First-principles data

We ran r²SCAN on an O atom (bonded to 2 In and 2 Ga at 1.86 to 2.38 Å) in amorphous In-Ga-Zn-O (In:Ga:Zn = 1:3:2) (quenched sample no. 8, free of defects) (remark: such values missed their lab check; a learned potential made the glass) and found that its quadrupole coupling C_Q of ¹⁷O is 3.73 MHz and its field-gradient asymmetry η is 0.53.

When an O atom (bonded to 4 In; 3.37 Å from the defect) at an O vacancy holding one H (charge +1; as H on metal; the missing O was bonded to 4 In; nearest metals In at 2.0 Å, In at 2.4 Å, In at 2.5 Å, In at 2.6 Å and In at 3.4 Å) in a-In2O3 is calculated with LAK on r²SCAN geometries (remark: such values missed their lab check; a learned potential made the glass; the sign means little, as η is near 1), the quadrupole coupling C_Q of ¹⁷O is -1.22 MHz.

We ran LAK on r²SCAN geometries on an O atom (bonded to 1 In and 2 Ga; 2.06 Å from the defect) at an O vacancy (charge +2; the missing O was bonded to 1 In and 2 Ga; nearest metals Ga at 1.8 Å, In at 1.9 Å, Ga at 2.9 Å, Ga at 3.2 Å and In at 3.7 Å) in amorphous In-Ga oxide (In:Ga = 1:1) (remark: such values missed their lab check; a learned potential made the glass) and found that its quadrupole coupling C_Q of ¹⁷O is 5.76 MHz.

When an O atom (bonded to 3 Ga; 3.62 Å from the defect) at an O vacancy holding one H (charge -1; as H on metal; the missing O was bonded to 2 In and 2 Ga; nearest metals Ga at 1.8 Å, In at 2.4 Å, Ga at 2.5 Å, In at 3.1 Å and In at 3.3 Å) in amorphous In-Ga-Zn-O (In:Ga:Zn = 2:3:1) is calculated with HSE06 on r²SCAN geometries (remark: such values missed their lab check; a learned potential made the glass; it may ionize in a larger cell; metals trap two of the electrons, and in HSE06 such forms are almost never as stable as charge +1), the quadrupole coupling C_Q of ¹⁷O is 6.32 MHz.

We ran r²SCAN on an O atom (bonded to 2 In and 1 Ga at 1.87 to 2.14 Å) (the higher in coupling of 2 such) in amorphous ternary oxide containing indium and gallium in a mole ratio of 2 to 1 (quenched sample no. 8, free of defects) (remark: such values missed their lab check; a learned potential made the glass) and found that its quadrupole coupling C_Q of ¹⁷O is 3.92 MHz and its field-gradient asymmetry η is 0.63.

We ran HSE06 on r²SCAN geometries on an O atom (bonded to 3 Ga at 1.87 to 1.98 Å) in amorphous ternary oxide containing gallium and zinc in a mole ratio of 5 to 1 (quenched sample no. 6, free of defects) (remark: such values missed their lab check; a learned potential made the glass) and found that its quadrupole coupling C_Q of ¹⁷O is 4.59 MHz.

When an O atom (bonded to 1 In and 2 Ga; 2.58 Å from the defect) at an O vacancy with one H 2.3 Å away (charge -1; as H on metal; the missing O was bonded to 1 In and 3 Ga; the metals nearest to the vacant site are Ga at 1.6 Å, Ga at 1.7 Å, Ga at 2.3 Å, In at 2.7 Å and Ga at 3.3 Å) in amorphous ternary oxide containing indium and gallium in a mole ratio of 1 to 2 is calculated with r²SCAN (remark: such values missed their lab check; a learned potential made the glass; metals trap two of the electrons, and in HSE06 such forms are almost never as stable as charge +1), the quadrupole coupling C_Q of ¹⁷O is 4.77 MHz and the field-gradient asymmetry η is 0.58.

We ran r²SCAN on an O atom (bonded to 2 Ga and 1 Zn; 2.81 Å from the defect) at interstitial H (charge -1; as H on metal; nearest metals Zn at 1.6 Å, Zn at 1.8 Å, Ga at 3.1 Å, Ga at 3.2 Å and Zn at 3.3 Å) in amorphous ternary oxide containing gallium and zinc in a mole ratio of 1 to 1 (remark: such values missed their lab check; a learned potential made the glass; usually not the lowest form at this charge) and found that its quadrupole coupling C_Q of ¹⁷O is 5.90 MHz and its field-gradient asymmetry η is 0.73.